{"compound": "Cs₂InCl₅", "space_group": "I4mm", "method": "HSE06 hybrid DFT", "ΔE_f [eV/atom]": -1.72}
{"compound": "SrPtO₃", "space_group": "R3̄", "method": "MS1", "remark": "doubtful: it includes the strain energy of another functional's geometry", "ΔE_f [eV/atom]": -1.53}
{"compound": "WC-type RuB", "method": "WC", "remark": "doubtful: it includes the strain energy of another functional's geometry", "ΔE_f [eV/atom]": -0.35}
{"compound": "Mg₃Zn₃SeO₅", "space_group": "R32", "method": "MACE-MPA-0+D3(BJ) (machine-learned potential)", "ΔE_f [eV/atom]": -1.82}
{"compound": "Ca₄AgPd₃Zn₂", "space_group": "C2", "method": "optB88-vdW", "remark": "doubtful: it includes the strain energy of another functional's geometry", "ΔE_f [eV/atom]": -0.67}
{"compound": "Ni2Se3S", "space_group": "C2/m", "method": "r2SCAN+D3(BJ)", "ΔE_f [eV/atom]": -0.36}
{"compound": "Ru₃RhPt", "space_group": "P3m1", "method": "PET-MAD-S 1.6 (machine-learned potential)", "ΔE_f [eV/atom]": 0.03}
{"compound": "Ru₃Pt₂Ni", "space_group": "P3m1", "method": "r2SCAN meta-GGA", "ΔE_f [eV/atom]": 0.08}
{"compound": "AuAg₅Zn₆", "space_group": "C2/m", "method": "HSE06 hybrid DFT", "remark": "doubtful: it includes the strain energy of another functional's geometry", "ΔE_f [eV/atom]": -0.10}
{"compound": "Mg₂In₄AlZnSn₄", "space_group": "I222", "method": "r2SCAN meta-GGA", "ΔE_f [eV/atom]": 0.02}
{"compound": "La₂Zr₂GeO₉", "space_group": "C2/m", "method": "r2SCAN+D3(BJ)-ATM", "ΔE_f [eV/atom]": -3.36}
{"compound": "Co4W2Si3Ge", "space_group": "Amm2", "method": "DFT-LDA", "ΔE_f [eV/atom]": -0.15}
{"compound": "BaTaNO₂", "space_group": "Imma", "method": "DFT (PBEsol)", "ΔE_f [eV/atom]": -2.52}
{"compound": "Cd₂Hg₈Se₃STe₆", "space_group": "Pm", "method": "r2SCAN meta-GGA", "ΔE_f [eV/atom]": -0.26}
{"compound": "IrRh₆Co₇", "space_group": "P3m1", "method": "optB86b-vdW", "ΔE_f [eV/atom]": 0.07}
{"compound": "Hf₄ZrSe₁₀", "space_group": "C2/m", "system": "2D sheet, 1 layer", "method": "r2SCAN+D3(BJ)", "ΔE_f [eV/atom]": -1.47}
{"compound": "LaLuCu2O6", "space_group": "R32", "method": "DFT (PBEsol)", "ΔE_f [eV/atom]": -2.05}
{"compound": "melilite-type Ba₂CuGe₂O₇", "method": "vdW-DF2", "remark": "doubtful: it includes the strain energy of another functional's geometry", "ΔE_f [eV/atom]": -2.19}
{"compound": "FrOsF₆", "space_group": "R3̄", "method": "r2SCAN meta-GGA", "ΔE_f [eV/atom]": -2.41}
{"compound": "K₂Cd₂SSe₂", "space_group": "C2/m", "method": "SevenNet-l3i5 (machine-learned potential)", "ΔE_f [eV/atom]": -0.91}
{"compound": "Ca6AuSb2", "space_group": "P-62m", "method": "DFT (PBEsol)", "ΔE_f [eV/atom]": -0.80}
{"compound": "InSb₂Se", "space_group": "R3m", "system": "2D sheet, 1 layer", "method": "rVV10", "ΔE_f [eV/atom]": -0.04}
{"compound": "Mg₃Y₃Zn₂Al", "space_group": "P6̄2m", "method": "r2SCAN+SOC", "remark": "doubtful: it includes the strain energy of another functional's geometry", "ΔE_f [eV/atom]": -0.31}
{"compound": "ZrRuIn", "space_group": "Cmcm", "method": "MS-PBEl", "remark": "doubtful: it includes the strain energy of another functional's geometry", "ΔE_f [eV/atom]": -0.41}